Simulation summary

crystal & symmetry & case & method & remark & result \\
\hline
trigonal intermetallic HfMn$_{3}$Li$_{8}$ & P3m1, No. 156 & - & MACE-MPA-0 (machine-learned potential) & not the ground state & isotropic shear modulus μ (Hill approximation) 12.42 GPa; E$_{VRH}$ 33.83 GPa; elastic constant C$_{11}$ 61.90 GPa; elastic constant C$_{12}$ 34.19 GPa; elastic constant C$_{13}$ 26.83 GPa; elastic constant C$_{33}$ 67.04 GPa \\
hexagonal RbYbSe$_{2}$ (rubidium ytterbium selenide) & P6$_{3}$/mmc, No. 194 & keeping the KYbSe$_{2}$ lattice & PBEsol & 4f levels left out & isotropic shear modulus μ (Hill approximation) 28.70 GPa; E$_{VRH}$ 72.66 GPa; elastic constant C$_{11}$ 84.10 GPa; elastic constant C$_{12}$ 33.66 GPa; elastic constant C$_{13}$ 35.48 GPa \\
tetragonal YNbGe (yttrium niobium germanide) & I4/mmm, No. 139 & - & PET-MAD-S 1.6 (machine-learned potential) & - & isotropic shear modulus μ (Hill approximation) 53.44 GPa; E$_{VRH}$ 133.9 GPa; elastic constant C$_{11}$ 139.2 GPa; elastic constant C$_{12}$ 96.88 GPa; elastic constant C$_{13}$ 49.05 GPa; elastic constant C$_{33}$ 149.4 GPa \\
cubic Ge3 P4 & P-43m, No. 215 & - & PET-OMat-S (machine-learned potential) & - & isotropic shear modulus μ (Hill approximation) 39.77 GPa; E$_{VRH}$ 94.48 GPa; elastic constant C$_{11}$ 86.11 GPa; elastic constant C$_{12}$ 32.59 GPa; elastic constant C$_{44}$ 51.88 GPa; Poisson's ratio (Voigt–Reuss–Hill average) 0.188 \\
cubic pyrochlore Pb$_{2}$Ta$_{2}$O$_{7}$ & - & - & r2SCAN & - & isotropic shear modulus μ (Hill approximation) 91.76 GPa; E$_{VRH}$ 233.9 GPa; elastic constant C$_{11}$ 272.6 GPa; elastic constant C$_{12}$ 123.4 GPa; elastic constant C$_{44}$ 105.3 GPa \\
monoclinic Nb$_{2}$PdTe$_{4}$ (niobium palladium telluride) & C2/m, No. 12 & - & PET-MAD-S 1.6 (machine-learned potential) & - & isotropic shear modulus μ (Hill approximation) 29.40 GPa; E$_{VRH}$ 77.72 GPa; Poisson's ratio (Voigt–Reuss–Hill average) 0.322; aggregate compressional wave velocity V$_{P}$ 3.770 km s⁻¹; polycrystalline shear wave velocity 1.934 km s⁻¹; Debye temperature from elastic constants 222.9 K \\
tetragonal intermetallic ScTi$_{4}$Tl$_{5}$ & P4/mmm, No. 123 & - & PET-OMat-S (machine-learned potential) & - & isotropic shear modulus μ (Hill approximation) 39.10 GPa; E$_{VRH}$ 100.7 GPa; elastic constant C$_{11}$ 128.3 GPa; elastic constant C$_{12}$ 46.67 GPa; elastic constant C$_{13}$ 60.21 GPa; elastic constant C$_{33}$ 119.6 GPa \\
orthorhombic Sn$_{13}$C (tin carbide) & Imm2, No. 44 & - & PET-OMAD-S (machine-learned potential) & - & isotropic shear modulus μ (Hill approximation) 17.69 GPa; E$_{VRH}$ 46.84 GPa; Poisson's ratio (Voigt–Reuss–Hill average) 0.324; aggregate compressional wave velocity V$_{P}$ 3.396 km s⁻¹; polycrystalline shear wave velocity 1.733 km s⁻¹; Debye temperature from elastic constants 183.4 K \\
Mg2C & Fm-3m & - & PBEsol & - & isotropic shear modulus μ (Hill approximation) 83.48 GPa; E$_{VRH}$ 194.0 GPa; elastic constant C$_{11}$ 285.1 GPa; elastic constant C$_{12}$ 0.87 GPa; elastic constant C$_{44}$ 57.59 GPa \\
hexagonal intermetallic Zr$_{6}$PtAl$_{2}$ & P-62m, No. 189 & - & MACE-MPA-0 (machine-learned potential) & - & isotropic shear modulus μ (Hill approximation) 42.98 GPa; E$_{VRH}$ 114.6 GPa; elastic constant C$_{11}$ 171.7 GPa; elastic constant C$_{12}$ 80.22 GPa; elastic constant C$_{13}$ 97.90 GPa; elastic constant C$_{33}$ 137.2 GPa \\
orthorhombic intermetallic CoNiAgCu & Pmm2, No. 25 & - & MACE-MPA-0 (machine-learned potential) & - & isotropic shear modulus μ (Hill approximation) 48.00 GPa; E$_{VRH}$ 129.2 GPa; Poisson's ratio (Voigt–Reuss–Hill average) 0.346; aggregate compressional wave velocity V$_{P}$ 4.717 km s⁻¹; polycrystalline shear wave velocity 2.290 km s⁻¹; Debye temperature from elastic constants 324.9 K \\
perovskite SrNbNO$_{2}$ & - & - & PBEsol & - & isotropic shear modulus μ (Hill approximation) 117.6 GPa; E$_{VRH}$ 290.7 GPa; energy relative to the Ima2 phase 45.05 meV per atom; Poisson's ratio (Voigt–Reuss–Hill average) 0.236; aggregate compressional wave velocity V$_{P}$ 7.601 km s⁻¹ \\